formula & space group & theory & formation energy [eV/atom] \\
\hline
tetragonal S4 Sc5 Si1 & I4/m, #87 & r2SCAN meta-GGA & -1.88 \\
monoclinic Ca3Be2Ge4 (calcium beryllium germanide) & C2/m, #12 & r2SCAN meta-GGA & -0.55 \\
monoclinic Ag3 Ga1 O8 P2 & C2/m, #12 & r2SCAN meta-GGA & -1.68 \\
orthorhombic Ge1 O8 Ti3 & C222, #21 & r2SCAN meta-GGA & -2.92 \\
NdMnO3 & Pnma & r²SCAN+U & -2.97 \\
tetragonal Sc2GaSn3 intermetallic & I41/amd, #141 & r2SCAN meta-GGA & -0.47 \\
rhombohedral Ca1 Co1 O12 P3 Ti1 & R3c, #161 & r²SCAN+U & -2.64 \\
rhombohedral Bi2 Ge1 S4 & R3m, #160 & r²SCAN+rVV10 & -0.32 \\